Calculated properties

[r2SCAN meta-GGA] La8CoNi2Rh (P2/m) (remark: elastically unstable): elastic stiffness constant C46 = 1.2 GPa
[r2SCAN meta-GGA] Sr3InGa (Cmcm): elastic stiffness constant C11 = 50.7 GPa, elastic stiffness constant C12 = 12.7 GPa, elastic stiffness constant C13 = 8.6 GPa, elastic stiffness constant C22 = 33.3 GPa, elastic stiffness constant C23 = 13.8 GPa, elastic stiffness constant C33 = 51.8 GPa
[r2SCAN meta-GGA] K2CdPt2O6 (C2/m): elastic stiffness constant C11 = 187 GPa, elastic stiffness constant C12 = 79.1 GPa, elastic stiffness constant C13 = 43.0 GPa, elastic stiffness constant C22 = 201 GPa, elastic stiffness constant C23 = 45.8 GPa, elastic stiffness constant C33 = 107 GPa
[r2SCAN meta-GGA] La3RhO6 (R-3): elastic stiffness constant C15 = 5.5 GPa